Calculations on a neutral As vacancy in Y3AsTe2 [P-3m1] (54-atom cell) with WC yield a density of electronic states g(E) within roughly 0.4 eV on either side of the Fermi level of 0.499 states/eV per atom.